Simulation summary

- rutile tin dioxide, Sn-site Mo (Mo(Sn)), charge +1, spin 1/2, about D2h symmetry, nucleus: O with 3 Sn at 2.05 to 2.08 Å, 3.8 Å from the atom with the most spin, mean of 4 alike: HSE06 PAW-sphere p spin population of the atom 0.005 electrons
- Si₂H₆ adsorbed on the NiSi (010) facet terminated by nickel and silicon (b axis shortest, c axis longest): detailed balance with unit sticking on rev-vdW-DF2 (remark: this method missed its lab check on binding energies; an adsorbate has partly split) base-10 logarithm of the desorption rate constant in s⁻¹ at 200 °C 1.6, base-10 logarithm of the desorption rate constant in s⁻¹ at 300 °C 4.3, base-10 logarithm of the desorption rate constant in s⁻¹ at 400 °C 6.3
- amorphous Ga₂O₃ (a-Ga₂O₃), O atom (bonded to 3 Ga; 2.57 Å from the defect) at an O vacancy holding two H (charge 0; as two H on metals; the missing O was bonded to 3 Ga; nearest metals Ga at 1.8 Å, Ga at 1.9 Å, Ga at 2.0 Å, Ga at 2.8 Å and Ga at 3.2 Å): LAK on r2SCAN geometries (remark: such values missed their lab check; a learned potential made the glass) ¹⁷O quadrupole coupling constant (C_Q) 3.07 MHz
- diamond cubic silicon, Pt-Sn pair (Pt(Si)–Sn(Si)), charge -1, spin 1/2, about C1 symmetry, nucleus: Si with 1 Pt at 2.31 Å and 3 Si at 2.32 to 2.38 Å, 2.31 Å from the atom with the most spin: HSE06 (remark: sensitive to the k-mesh; rough, as it's sensitive to the k-mesh; the isotropic part lacks core polarization) smallest-magnitude principal value of the ²⁹Si hyperfine tensor -64.8 MHz, ²⁹Si principal hyperfine coupling constant (intermediate in magnitude) -66.9 MHz, ²⁹Si A-tensor eigenvalue of greatest magnitude -110 MHz
- fcc Cu Σ7 (111) twist boundary with Ru, taking the place of copper atoms, 0.86 solute atoms per square nanometre: PBEsol + Landauer transport (remark: the same calculation in r2SCAN missed its lab check on pure metals' clean boundaries; the solute hardly binds there; the solute's site lies off the boundary plane; the solute changed the boundary's structure; may not be converged) increase in resistance-area product over the clean boundary 0.138 fΩ m², specific resistance 0.243 fΩ m², mean electron reflectivity 21.4 %, area-normalised Landauer conductance, G/A 0.8771 ×10¹⁵ S/m²
- HfO2 (Pca21), Ta on Hf's site next to Zr on Hf's site, charge 0, spin 1/2, about C1 symmetry, nucleus: Zr with 7 O at 2.04 to 2.28 Å, part of the defect, 3.77 Å from the atom with the most spin: PBEsol on HSE06 geometries (remark: not checked against measurements; the electron may be partly the host's own) ⁹¹Zr quadrupole coupling constant CQ 17.4 MHz
- bare β-Si3N4(0001), band of the rock of CH3 bonded to C (mixed with the rock of CH3 bonded to N; rock of CH2 bonded to C and N; the 2nd highest in wavenumber of 3 such; 3 modes per cell) at the reacting site after the step Hf(NEtMe)4 → Hf(NEtMe)3* + NEtMe*, 1.5 nm² cell: r2SCAN+rVV10 (remark: such values missed their lab check in r2SCAN+rVV10; the product may have lower forms) ω_harm (intensity-weighted mean) 1111 cm-1, harmonic vibrational frequency upon H-to-D isotopic substitution 876 cm-1
- zincblende silicon carbide, Al-O pair (Al(Si)–O(C)), lowest-energy configuration for each charge state: r2SCAN (remark: not checked against measurements) relaxation volume ΔV_rel of the +1 charge state, Fermi energy at the valence band edge 1.1 Å^3, relaxation volume for q = +1, EF at the CBM 0.7 Å^3, ∂E^f/∂ε_biax, (001) plane, tensile ε > 0, q = +1, EF = VBM -22 meV/%, lowest slope of formation energy vs. tensile strain among defect orientations, uniaxial stress along [110], charge +1, Fermi level at the valence band maximum -15 meV/%, max. dE_f/dε over orientations (uniaxial stress ∥ [110], tensile ε > 0, q = +1, EF = E_VBM) -9 meV/%
- reaction Ir(acac)3* → Ir(CH₃C(O)CC(CH₃)O)(acac)2* + H* on Ir(111) precovered with 15.5 Zn per nm², 1.61 nm² cell, acac: acetylacetonate: optB88-vdW//rev-vdW-DF2 (remark: the same calculation in rev-vdW-DF2 missed its lab check on clean surfaces' barriers; the barrier may be too high, as the path starts above the reactants' lowest state) Ea from the adsorbed reactant 2.43 eV, transition-state energy referenced to the vapor-phase reactant 1.72 eV
- zincblende cadmium telluride (F4̄3m), Te-site As (As(Te)): DD-RSH-CAM (remark: a lower state may be missing; a charge may not be stable; a further charge may be stable; this method missed its lab check) highest stable defect charge state 1 e
- C11b MoSi₂ (112)[11̄0] symmetric tilt GB with Ru on Mo sites, 2.44 solute atoms/nm²: PBEsol + Landauer transport (remark: the same calculation in r2SCAN missed its lab check on pure metals' clean boundaries; may not be converged; sensitive to the cell, as the crystal has few channels) increase in resistance-area product over the clean boundary 15.5 fΩ m², specific resistance 29.2 fΩ m², mean electron reflectivity 80.9 %, area-normalised Landauer conductance, G/A 0.02766 ×10¹⁵ S/m²
- amorphous SiO2 with 4.1 OH per nm², band of the N-C stretch of CH3 bonded to N (mixed with the N-C stretch of CH2 bonded to C and N; the higher in wavenumber of 2 such; one mode per cell) at the reacting site before the step (O)2Hf(NEtMe)2* + H2O → (O)2Hf(NEtMe)(OH)* + HNEtMe (earlier: Hf(NEtMe)4 binds at O-H and loses NEtMe as HNEtMe, then the grafted group loses NEtMe as HNEtMe to another O-H), 1.5 nm² cell: r2SCAN+rVV10 (remark: not checked against measurements; one small patch, and a learned potential made the glass) out-of-plane IR intensity per cell 8.0 km/mol